{"compound": "elementary step CH3CH(CH3)OH* → CH3CH(CH2)OH* + H* on Rh(111) precovered with 1.9 cyclopentadienyl groups per nm²", "system": "1.57 nm² cell", "method": "harmonic transition-state theory on rev-vdW-DF2", "remark": "this method missed its lab check on clean surfaces' barriers; may be too fast, as any rise to the separated fragments isn't counted", "log10 of the forward rate constant in s⁻¹ at 200 °C": 6.3, "log10 of the forward rate constant in s⁻¹ at 300 °C": 7.4, "log10 of the forward rate constant in s⁻¹ at 400 °C": 8.1}
{"compound": "homogeneous gas-phase protolytic reaction between Mo(CH3O)F5 and CH3OH producing Mo(CH3O)2F4 and HF", "method": "PW6B95-D3(BJ)//ωB97X-D3(BJ)", "remark": "the same calculation in ωB97M-V missed its lab check on transition metals' reaction enthalpies", "H(products) − H(reactants) at 298 K [kJ/mol]": -28.4}